1. adsorbate-free Al(111), Cl atom (bonded to Al) of intact adsorbed AlCl3, coverage 0.91 per nm²: r2SCAN ΔSCF on r2SCAN+rVV10 geometries (remark: not checked against measurements) initial-state contribution to the Cl 2p3/2 core-level shift relative to Cl bonded to Al in gas-phase AlCl3, with the work function of the adsorbate-free surface added -1.33 eV
2. bare NiSi(010), in the setting Pnma, whose b is the shortest axis, Cl atom (bonded to Si; one of 5 alike) of intact adsorbed Si2Cl6, coverage 0.89 per nm²: r2SCAN ΔSCF on r2SCAN+rVV10 geometries (remark: not checked against measurements; the thin slab distorts; the surface is metastable, as it has a lower form; at best metastable, as a reacted form is lower) initial-state contribution to the Cl 2p3/2 core-level shift relative to Cl bonded to Si in gas-phase Si2Cl6, with the work function of the adsorbate-free surface added 0.56 eV